Simulation summary

Ba2In6Sn intermetallic (space group P-3m1), (10-10)-oriented surface, 11.7 Å thick film by SG4 (remark: doubtful) -> density of states within about 0.2 eV of the Fermi level 0.544 states/eV per atom
KZnP (space group P63/mmc), (11-20) surface, 8.1 Å film by rVV10 -> calculated smallest direct gap 1.139 eV
MgYPd intermetallic (space group P-62m), (10-10)-oriented surface, 19.2 Å thick film by HSE06 -> calculated band gap 0.0 eV
TiMo5Al2 intermetallic (space group P-4m2), Ge_Al, substituted fraction x = 1/8 by vdW-DF2 -> density of states within about 0.4 eV of the Fermi level 0.627 states/eV per atom